r2SCAN with semicore states predicts that an O atom (bonded to 1 Ga and 2 Zn at 1.81 to 1.98 Å) in amorphous In-Ga-Zn oxide (In:Ga:Zn = 1:3:6) (defect-free, quenched sample 6) (remark: such values missed their lab check; a learned potential made the glass) has an oxygen-17 quadrupolar coupling C_Q of 4.22 MHz.

HSE06 on r2SCAN geometries predicts that an O atom (bonded to 2 Ga and 1 Zn; 2.75 Å from the defect) at an O vacancy holding one H (charge -1; as H on metal; the missing O was bonded to 1 Ga and 3 Zn; nearest metals Zn at 1.8 Å, Zn at 1.9 Å, Zn at 1.9 Å, Ga at 2.3 Å and Zn at 3.2 Å) in amorphous Ga-Zn oxide (Ga:Zn = 1:2) (remark: such values missed their lab check; a learned potential made the glass; metals trap two of the electrons, and in HSE06 such forms are almost never as stable as charge +1) has an oxygen-17 quadrupolar coupling C_Q of 5.57 MHz.

HSE06 on r2SCAN geometries gives an O atom (bonded to 1 In, 1 Ga and 2 Zn; 2.88 Å from the defect) at an O vacancy (charge +2; the missing O was bonded to 2 In and 2 Zn; nearest metals In at 2.3 Å, In at 2.6 Å, Zn at 2.7 Å, Zn at 3.0 Å and Zn at 3.1 Å) in amorphous mixed oxide of indium, gallium and zinc in the atomic proportions 2:1:3 (remark: such values missed their lab check; a learned potential made the glass) an oxygen-17 quadrupolar coupling C_Q of -2.69 MHz.

LAK on r2SCAN geometries predicts that an O atom (bonded to 3 In and 1 Ga; 2.85 Å from the defect) at an O vacancy holding one H (charge +1; as H on metal; the missing O was bonded to 2 In and 1 Ga; nearest metals Ga at 1.9 Å, In at 2.1 Å, In at 2.2 Å, In at 3.4 Å and In at 3.6 Å) in amorphous In-Ga oxide (In:Ga = 2:1) (remark: such values missed their lab check; a learned potential made the glass) has an oxygen-17 quadrupolar coupling C_Q of 2.20 MHz.

LAK on r2SCAN geometries gives an O atom (bonded to 1 In and 2 Ga; 2.79 Å from the defect) at an O vacancy holding one H (charge +1; as H on metal; the missing O was bonded to 1 In and 2 Ga; nearest metals Ga at 1.6 Å, Ga at 2.0 Å, In at 2.5 Å, Ga at 3.3 Å and Ga at 3.6 Å) in amorphous indium-gallium oxide (1:5 In:Ga) (remark: such values missed their lab check; a learned potential made the glass) an oxygen-17 quadrupolar coupling C_Q of 3.93 MHz.

LAK on r2SCAN geometries gives an O atom (bonded to 1 In and 3 Ga at 1.88 to 2.30 Å) in amorphous In-Ga-Zn oxide (In:Ga:Zn = 2:3:1) (defect-free, quenched sample 5) (remark: such values missed their lab check; a learned potential made the glass) an oxygen-17 quadrupolar coupling C_Q of -2.05 MHz.

LAK on r2SCAN geometries gives an O atom (bonded to 3 In and 1 Zn at 2.07 to 2.29 Å) in amorphous indium-zinc oxide (5:1 In:Zn) (defect-free, quenched sample 4) (remark: such values missed their lab check; a learned potential made the glass) an oxygen-17 quadrupolar coupling C_Q of 2.71 MHz.

r2SCAN predicts that an O atom (bonded to 3 In; 2.43 Å from the defect) at an O vacancy with one H 2.6 Å away (charge -1; as H on metal; the missing O was bonded to 3 In; the metals nearest to the vacant site are In at 1.6 Å, In at 2.2 Å, In at 2.5 Å, In at 2.8 Å and Ga at 3.0 Å) in amorphous indium-gallium oxide (3:1 In:Ga) (remark: such values missed their lab check; a learned potential made the glass; it may ionize in a larger cell; metals trap two of the electrons, and in HSE06 such forms are almost never as stable as charge +1) has an oxygen-17 quadrupolar coupling C_Q of 5.92 MHz and an EFG asymmetry parameter η of 0.57.